Task: estimate the DFT-PBEsol result for BaSrPdAg (space group F-43m).
Answer: atomic volume 27.9 Å^3/atom

Task: estimate the MACE-MPA-0 (machine-learned potential) result for BaSi$_{2}$ (space group No. 191) (-0.5% uniaxial deformation along [11-20]).
Answer: min. optical phonon freq. at Γ (imag. as negative) -98.71 cm⁻¹

Task: estimate the r²SCAN+D4 result for K6Au4BrCl (space group I4/mmm) (remark: doubtful: it includes the strain energy of another functional's geometry).
Answer: E$_{form}$ -0.87 eV atom⁻¹

Q: What does DFT-PBEsol give for BiLiSr (space group No. 187)?
A: The K$_{0}$ is 30 GPa.